Simulation summary

Hf4 P1 Zn1 (space group I422) by phonons alone in PBEsol, at 300 K → electronic mean free path ℓ at T = 300 K 2.9 nm
Li2 Si1 Zn1 (space group P63/mmc) by phonons alone in PBEsol, at 300 K → electronic mean free path ℓ at T = 300 K 22.2 nm
BaRh2P2 (space group I4/mmm) by phonons alone in PBEsol, at 300 K → electronic mean free path ℓ at T = 300 K 4.6 nm
Pd1 Pt1 Zn2 (space group P4/mmm) by phonons alone in PBEsol, at 300 K → electronic mean free path ℓ at T = 300 K 35.0 nm